hydroxylated hexagonal La2O3(0001) (10.0 OH/nm²), O atom (bonded to H and C, and to La of the surface; donating an H bond to O) of intact adsorbed MeOH, surface concentration Γ = 0.83 nm⁻²
functional: r2SCAN ΔSCF on r2SCAN+rVV10 geometries
remark: its lab check passed, but had no case like this; one of several forms of this termination; the surface is metastable, as it has a lower form; the substrate's O line converged slowly; a bond of the surface opens
O 1s CLS in the initial-state approximation, relative to the substrate peak: 2.39 eV

OH-terminated α-cristobalite SiO2(101) bearing 4.9 single Si–OH groups per square nanometer, O atom (in C2H6ClO3Si; bonded to 2 O) of the adsorbed product of the step O-SiMe2Cl* + O3 → O-SiMeCl(OOOMe)* (earlier: SiMe2Cl2 binds at O-H and loses Cl as HCl), surface concentration Γ = 0.61 nm⁻²
functional: r2SCAN ΔSCF on r2SCAN+rVV10 geometries
remark: its lab check passed, but had no case like this; the product may have lower forms
O 1s CLS in the initial-state approximation, relative to the substrate peak: 3.45 eV